First-principles data

Experimentally, Zn0.8Mg0.2O (alloy, wurtzite, P63mc) has an optical gap of 3.75 eV (film, 300 K, nominal composition, Mg fraction 0.1725 by EDX, Tauc plot of absorption). When MgZn4O5 (R3m) is calculated with GGA-PBEsol, the calculated bandgap is 0.89 eV.